Task: estimate the MACE-MPA-0 (machine-learned potential) result for Pb2MnS3 (space group #12).
Answer: K0 59 GPa

Q: What does PET-OMAD-S (machine-learned potential) give for Sn5Si7 (space group #156) (+0.8% biaxial strain parallel to (10-10))?
A: The ΔE vs. the undeformed cell is 1.123 meV atom⁻¹ and the half-trace of the in-plane stress tensor (compression negative) is 0.873 GPa.

Task: estimate the r2SCAN result for GaBiO4 (space group #152) (+1.5% biaxial strain parallel to (0001)) (remark: doubtful).
Answer: hole conductivity effective mass (directional harmonic mean) 4.859 m0

Q: What does PBE+D3(BJ) give for W3MoS2Se6 (space group #6)?
A: The cell parameter a is 5.618 angstrom, the lattice parameter b is 3.245 angstrom, the unit-cell edge length c is 12.63 angstrom, the crystallographic density Dx is 8.553 g/cm^3, the average nearest-neighbour interatomic distance is 2.469 angstrom and the β (conventional cell) is 90.03 deg.

Q: What does HSEsol give for ScAl3C3 (space group #194) (+1.5% biaxial strain parallel to (0001))?
A: The computed minimum direct energy gap is 2.264 eV.

Q: What does PBEsol give for Ru3Pt (space group #44) (+0.75% biaxial strain parallel to (001))?
A: The computed energy gap is 0.00 eV.

Task: estimate the LDA result for WMoTe4 (space group #6) ((001)-plane biaxial strain: +3%, cell clamped out of plane).
Answer: electronic density of states near the Fermi level (within about 0.4 eV) 0.379 states/eV per atom

Task: estimate the r2SCAN result for CdPb2Te3 (space group #164).
Answer: hole conductivity effective mass (directional harmonic mean) 0.440 m0

Task: estimate the PBEsol result for Co2AuCu3Sn6 (space group P312).
Answer: cell parameter a 7.027 angstrom, unit-cell edge length c 5.127 angstrom, crystallographic density Dx 9.223 g/cm^3, average nearest-neighbour interatomic distance 2.561 angstrom, shortest Co nearest-neighbour distance 2.559 angstrom and longest center-to-vertex distance in the Co coordination polyhedron 2.630 angstrom

Task: estimate the PBE result for tetragonal perovskite PbTiO3 (+2% biaxial strain parallel to (110)).
Answer: cell parameter a 3.862 angstrom, unit-cell edge length c 4.849 angstrom, crystallographic density Dx 6.961 g/cm^3, average nearest-neighbour interatomic distance 1.993 angstrom, shortest O nearest-neighbour distance 1.734 angstrom and longest center-to-vertex distance in the O coordination polyhedron 2.005 angstrom
When unstrained PbTiO3 (P4mm) is measured, the density is 7.9 g/cm³ (single crystal). When unstrained PbTiO3 (tetragonal perovskite, P4mm) is measured, a = 3.9, c = 4.142 Å (298 K, X-ray powder diffraction).

Q: What does rigid-ion Morse (force field) give for MgNiFe4O8 (space group R3m) (-2.4% biaxial strain in the (0001) plane) (remark: not the ground state)?
A: The ΔE vs. the undeformed cell is 12.80 meV atom⁻¹ and the half-trace of the in-plane stress tensor (compression negative) is -8.679 GPa.

Task: estimate the PBE result for CsKPb2I6 (space group #123).
Answer: ΔEf -1.12 eV per atom

Task: estimate the PBEsol result for Ge8S3Se2Te3 (space group C2/m) (at 3 GPa).
Answer: atomic volume 21.2 Å3/atom

Task: estimate the PBE+U result for Ba2SrTi3O9 (space group #8) (+1% biaxial strain parallel to (001)).
Answer: hole conductivity effective mass (directional harmonic mean) 1.234 m0

Task: estimate the r2SCAN result for Sr2ZrNbO6 (space group P4/mmm).
Answer: electronic density of states near the Fermi level (within about 0.2 eV) 0.222 states/eV per atom

Q: What does PET-OMAD-S (machine-learned potential) give for LiZnAuSn (space group #216) (pressurized to 3 GPa)?
A: The atomic volume is 16.4 Å3/atom.

Q: What does HSE06 give for a freestanding sheet of HfSSe (remark: doubtful)?
A: The E_vac − E_VBM is 6.19 eV.

Task: estimate the PBE result for TaWMoP3 (space group #38) (uniaxial [100] strain of +1.2%).
Answer: electronic density of states near the Fermi level (within about 0.2 eV) 0.445 states/eV per atom, ΔE vs. the undeformed cell 2.236 meV atom⁻¹ and σ (uniaxial, tension positive) 3.920 GPa

Q: What does PBE give for BaTe3 (space group #113) (uniaxial [100] strain of +1.2%)?
A: The computed energy gap is 0.72 eV.

Q: What does MACE-MPA-0 (machine-learned potential) give for CuMgS2 (space group #187)?
A: The lowest optical-branch frequency at the BZ center (negative for an imaginary mode) is -215.0 cm-1.

Task: estimate the r2SCAN result for a freestanding sheet of PbO (uniaxial strain εxx = +0.5%, x ∥ shortest lattice vector).
Answer: E_vac − E_VBM 5.03 eV

Task: estimate the PET-MAD-S 1.6 (machine-learned potential) result for SbAl5P3As3 (space group #8).
Answer: G_VRH 39.81 GPa, polycrystalline Young's modulus (Hill) 99.03 GPa, ν_VRH 0.244, isotropic aggregate VP 5.757 km/s, speed of sound (shear waves, polycrystal) 3.351 km/s and elastic Debye temperature θD 392.5 K

Q: What does PET-OMAD-S (machine-learned potential) give for spinel ZnAl2Se4?
A: The G_VRH is 36.55 GPa, the polycrystalline Young's modulus (Hill) is 93.78 GPa, the C11 is 99.37 GPa, the C12 is 58.29 GPa, the C44 is 53.75 GPa and the ν_VRH is 0.283.

Task: estimate the PET-MAD-S 1.6+D3(BJ) (machine-learned potential) result for Al4PAs3 (space group #25).
Answer: atomic volume 22.0 Å3/atom